First-principles data

At the r2SCAN+rVV10 level, a shorted capacitor of tetragonal (P4mm) PbTiO3 (001) between Pt(001) electrodes (16 cation planes thick, ending in TiO2 below and PbO above, fcc Pt strained to fit the film, abrupt single-domain model, polarized toward the top interface, at the interface that the polarization points away from) (remark: not checked against measurements) shows an areal density of contacts between oxygen in the film and platinum in the electrode of 13.3 per nm², a minimum distance between O in the film and Pt in the electrode of 2.05 angstrom, a mean contact distance between the film's oxygen and the electrode's platinum atoms of 2.06 angstrom, an areal density of contacts between titanium in the film and platinum in the electrode of 26.6 per nm², a minimum distance between Ti in the film and Pt in the electrode of 3.05 angstrom and a mean contact distance between the film's titanium and the electrode's platinum atoms of 3.06 angstrom.
At the HSE06 (partly with r2SCAN force constants) + T-matrix and Boltzmann transport level, Li on Ga's site in β-Ga2O3 in C2/m (tetrahedral Ga site, charge -2, no free-carrier scattering, averaged over directions) (remark: the same calculation in r2SCAN missed its lab check on dopants that give free carriers; the defect's scattering is probably a little low; the change in the bonds probably reaches beyond the atoms calculated) shows a critical defect concentration for a 10% drop in κ_L at 300 K of 8.7e+19 cm⁻³.
According to r2SCAN+rVV10//rev-vdW-DF2, cyclo[CH(SiI3)CHCHCHCH] adsorbed on Si-terminated NiSi2(111) (remark: the same calculation in rev-vdW-DF2 missed its lab check on binding energies) has a harmonic ΔG_ads at 200 °C, 10 Pa of -0.24 eV, a harmonic ΔG_ads at 300 °C, 10 Pa of 0.09 eV and a harmonic ΔG_ads at 400 °C, 10 Pa of 0.41 eV.
At the r2SCAN on r2SCAN+rVV10 geometries level, the reaction Si-O + HF → Si-F + H-O of one molecule with one Si-O bond in phosphosilicate glass with one P to eight Si (modelled as Si32P4O74) (at one 1.62 Å bond picked as typical, with the attacked Si bonded to 4 O, and the leaving O to 2 Si at an angle of 148° to the bond) (remark: not checked against measurements; the glass is a bond-switching model) shows a reactant complex energy with respect to the isolated molecule and the empty glass of -0.20 eV.
According to r2SCAN with semicore states, an In atom (bonded to 5 O at 2.04 to 2.19 Å) in amorphous In-Ga-O with In:Ga = 1:2 (quenched, defect-free, sample ID 2) (remark: such values missed their lab check, which had only other elements; a learned potential made the glass) has a C_Q(¹¹⁵In) of 349 MHz.
At the LAK with a full core hole on r2SCAN geometries level, an O atom (of a hydroxyl; neighbours Zn at 2.03 Å (which has 4 O), Zn at 2.04 Å (4 O), Zn at 2.09 Å (4 O); H at 1.003 Å; 1.0 Å from the defect) at interstitial H (charge +1; as a hydroxyl; nearest metals Zn at 2.3 Å, Zn at 2.4 Å, Zn at 2.4 Å, Zn at 2.6 Å and Zn at 2.6 Å) in amorphous In-Zn-O with In:Zn = 1:3 (remark: such values missed their lab check; a learned potential made the glass) shows an O K-edge XAS onset shift vs. the same atom in the defect-free structure of 1.90 eV and an E_centroid(with defect) − E_centroid(without defect) for the same atom's O K-edge absorption of 1.23 eV.
According to PBEsol, polar Pca2₁ Hf0.5Zr0.5O2 with cation-site fractions of 3.12% Ga and 3.12% Ta (stress-free, one Hf15Zr15GaTaO64 SQS, homogeneous ferroelectric reversal along the tetragonal-mediated path) (remark: the same calculation in r2SCAN+rVV10 missed its lab check; real films switch at far lower fields) has an intrinsic coercive field from the maximum slope of the switching path, forward of 12.0 MV/cm and an intrinsic coercive field from the maximum slope of the switching path, backward of 11.5 MV/cm.
According to RPBE on rescaled r2SCAN geometries, a free-standing (0001) slab, 2.16 nm thick, of tantalum nitride in P-6m2 (15 atomic planes thick, tantalum outermost on each side) (remark: this method missed its lab check on elements' work functions) has a WF of 4.95 eV.
At the ωB97M-V//PBE0-D3(BJ) level, the gas-phase reaction Ba(OMe)2 → BaH(OMe) + HCHO (remark: not checked against measurements) shows a ΔH_rxn at 298 K of 248.9 kJ/mol, a Gibbs free energy of reaction at 298 K and 1 bar of 209 kJ/mol, a Gibbs free energy of reaction at 500 K and 1 bar of 180 kJ/mol and a Gibbs free energy of reaction at 700 K and 1 bar of 150 kJ/mol.
At the ωB97M-V//PBE0-D3(BJ) level, the gas-phase reaction TiI3 → TiI2 + I (remark: not checked against measurements; unsure, as CCSD(T) disagrees) shows a Δ_rH(298 K) of 249.5 kJ/mol.
According to r2SCAN+rVV10//rev-vdW-DF2, the reaction Si2* → 2 Si* on Ni-terminated δ-Ni2Si(100) (axes b < a < c) (remark: not checked against measurements; the surface itself rearranges) has an energy of reaction with all species adsorbed separately of 0.41 eV.
According to RPBE//r2SCAN+rVV10, the reaction Al(CH3)3(g) + H* → Al(CH3)2* + CH4(g) (exchange with a surface group; the two bonds swap partners) at a surface C atom on H-covered 4H-SiC(000-1) (0.98 nm² cell) (remark: not checked against measurements) has a ΔE_ads of the pre-reaction complex (negative when bound) of 0.24 eV, a final-state energy with the by-product desorbed, referenced to the isolated reactants of -0.09 eV, an energy change on going from infinitely separated reactants to surface-bound products, before any desorb of -0.01 eV and an energy required to desorb the gaseous product of -0.08 eV.